Computed values

compound  symmetry  system  experiment  method  remark  vacuum work function [eV]
AlAg2Ti  -  (110)-oriented film, thickness ≈ 8 Å  -  GGA-PBEsol  -  4.26
TiAg  -  (101) film, about 14 Å thick, with Au for the outermost Ag  -  r²SCAN  -  4.40
(100)-oriented Zn8Ta surface  I4/mmm, No. 139  12.3-Å-thick slab  -  WC  -  3.91
(11-20)-oriented Al3Rh surface  P63/mmc, No. 194  8.5-Å-thick slab  -  HSE  -  4.58
(110)-oriented Cu3NiPt surface  Imm2, No. 44  6.3-Å-thick slab  -  HSE  -  4.99
(110)-oriented AlAg2Pd2 surface  I4/mmm, No. 139  6.1-Å-thick slab  -  MS0  -  4.43
(10-10)-oriented Zr6SiSb2 surface  P-62m, No. 189  13.0-Å-thick slab  -  GGA-PBEsol  -  3.80
Pd3AuZn  C2/c  (001) surface, 4.5 Å film  -  r²SCAN  -  5.09
CuYP  -  (11-20)-oriented film, roughly 8 angstroms thick, using the ordered phase's crystallographic axes, outermost copper atoms replaced by cobalt  -  HISS  doubtful  3.72
(110)-oriented InAu3Sb2 surface  I4/mmm, No. 139  5.6-Å-thick slab  -  r2SCAN+SOC  -  4.53
(10-10)-oriented GaIn2Mg3Ca3 surface  P-62m, No. 189  6.9-Å-thick slab  -  r²SCAN  -  3.02
(110)-oriented ZnRhHf2 surface  P4/mmm, No. 123  9.3-Å-thick slab  -  r2SCAN+rVV10+SOC  -  4.34
(001)-oriented TaHfSi surface  I4/mmm, No. 139  21.7-Å-thick slab  -  HSEsol  -  3.26
Hf6Al2N  Fm-3m  (111) surface, 15.0 Å film  -  HSE  -  4.24
fluorite-type PtAl2  Fm-3m  (311) surface, 14.2 Å film  -  LDA  -  4.58
CuIr  -  (110)-oriented film, film thickness ca. 8 Å, Miller indices {110} referred to the underlying tetragonal lattice  -  HSE  -  5.10
(001)-oriented Al4NiSc2Si2 surface  I4/mmm, No. 139  9.3-Å-thick slab  -  HSE  -  3.16
(001)-oriented IrBaP surface  Cmce, No. 64  11.5-Å-thick slab  -  r2SCAN+SOC  -  3.83
Mo3S2Se4  -  arsenic substitutional on sulfur (As_S) (site 2 of 2) in a sheet, 25% As-doped  -  SG4  doubtful  5.09
AlGaPtSc  -  (110)-oriented film, roughly 12 angstroms thick, using the ordered phase's crystallographic axes, outermost scandium atoms replaced by lutetium  -  HSE12s  -  3.12
(10-10)-oriented Bi2PdY6 surface  P-62m, No. 189  14.5-Å-thick slab  -  HSE12s  -  2.93
Nb5Ge  Cmmm  (010) surface, 6.8 Å film  -  r²SCAN  -  4.97
CaMgY2  -  (110) film, about 8 Å thick (on the ordered crystal's own axes)  -  HSE  -  3.07
Ca2RhGeSn  C2/m  (010) surface, 6.6 Å film  -  GGA-PBEsol  -  3.62
Mg5La6Ag  Cmmm  (100) surface, 8.2 Å film  -  BEEF-vdW  -  3.36
(001)-oriented In6TiSc5 surface  Immm, No. 71  13.3-Å-thick slab  -  r²SCAN  -  3.89
Au3Pd4  -  (001)-oriented film, around 10 Å thick, {110} surface in the parent cubic setting  -  OFR2  -  4.70
Ta2MoN3  Pmc21  (010) surface, 8.9 Å film  -  r²SCAN  -  4.83
(100)-oriented NiSi surface  Pmmn, No. 59  8.8-Å-thick slab  NiSi (Pnma): work function = 4.82 eV  LDA  -  4.80
(10-10)-oriented Rh3Y2Mg surface  P-3m1, No. 164  4.0-Å-thick slab  -  r²SCAN  -  3.02
Rh3Al  I4/mmm  (100) surface, 5.7 Å film  -  HSE  doubtful: the k-mesh, or the interpolation on it, may be too coarse  4.89
ZrNb2C3  Immm  (010) surface, 9.0 Å film  -  HSE12s+SOC  -  3.37